formula	case	theory	remark	energy of reaction of ½N2 with the oxygen vacancy of charge 0 to give a filled site of charge -1 (Fermi level at the bottom of the conduction band, negative if energetically favourable) [eV]	energy of reaction of ½N2 with the oxygen vacancy of charge +2 to give a filled site of charge -1 (Fermi level at the bottom of the conduction band, negative if energetically favourable) [eV]
N_O defect in amorphous InGaZnO4 with a low mass density of 5.53 g cm⁻³	oxygen position formerly bound to one gallium (1.87 Å) and three indium atoms (2.11, 2.24, 2.42 Å)	HISS	a learned potential made the glass; not checked against measurements, and a related check on crystals missed; one site in one model	-0.27	-1.25